First-principles data

When BaGd2ZnO5 [#62] (on the r2SCAN+D3 structure) is calculated with HSE (remark: on the structure from r²SCAN+D3, of the electrons alone, at long wavelengths), the refractive index is 2.03 and the birefringence δ is 0.0224.

We ran BLYP on CoNb2O6 [#60] (remark: of the electrons alone, at long wavelengths) and found that its refractive index is 2.67 and its birefringence δ is 0.251.

When BaGa2Ge2O8 [#14] is calculated with r²SCAN+D3 (remark: of the electrons alone, at long wavelengths), the refractive index is 1.70 and the birefringence δ is 0.0226.

Experiment gives Y2SiO5 (C2/c) a refractive index of 1.8 (at 420 nm, at emission peak wavelength). When X2 phase Y2SiO5 is calculated with r²SCANh (remark: of the electrons alone, at long wavelengths), the refractive index is 1.79 and the birefringence δ is 0.0243.

In the lab, CdTe (F-43m) shows a refractive index of 2.7 (mid-IR optics). When CdTe is calculated with HSE06+D3 (remark: of the electrons alone, at long wavelengths), the refractive index is 2.65 and the birefringence δ is 0.000.

When scheelite-type LiGdF4 (on the r2SCAN structure) is calculated with GGA-PBEsol (remark: on the structure from r²SCAN, of the electrons alone, at long wavelengths), the refractive index is 1.57 and the birefringence δ is 0.0488.

Experimentally, SrF2 (Fm-3m) has a refractive index of 1.435 (at 750 nm). We ran r²SCANh on cubic SrF2 (remark: of the electrons alone, at long wavelengths) and found that its refractive index is 1.45 and its birefringence δ is 0.000.

Experimentally, Y3Al5O12 (Ia-3d) has a refractive index of 1.82 (garnet, transparent region). We ran DFT-LDA on yttrium aluminum garnet (Y3Al5O12) (remark: of the electrons alone, at long wavelengths) and found that its refractive index is 1.91 and its birefringence δ is 0.000.

Experiment gives PbO (P4/nmm) a refractive index of 2.61 (litharge, average index) and a size of the birefringence of 0.13 (litharge, at 671 nm, ordinary minus extraordinary index, Li light). When PbO [P4/nmm] (on the r2SCAN+D4 structure) is calculated with r²SCAN (remark: of the electrons alone, at long wavelengths), the refractive index is 2.42 and the birefringence δ is 0.0992.

As measured, KI (Fm-3m) has a refractive index of 1.6666 (B1, at 589 nm). We ran B3LYP on KI [Fm-3m] (remark: of the electrons alone, at long wavelengths) and found that its refractive index is 1.61 and its birefringence δ is 0.000.

When BaMnO3 [#186] (on the r2SCAN+U structure) is calculated with r²SCAN+U with independent particles and r²SCAN+U's gap, at 589 nm, the refractive index is 2.47 and the birefringence δ is 0.387.

Experimentally, AgI (F-43m) has a refractive index of 2.22 (sphalerite, at 589 nm). Experimentally, AgI (iodyrite, P63mc) has a size of the birefringence of 0.01 (single crystal, at 589 nm). When AgI [F-43m] is calculated with PBE+D3 (remark: of the electrons alone, at long wavelengths), the refractive index is 2.30 and the birefringence δ is 0.000.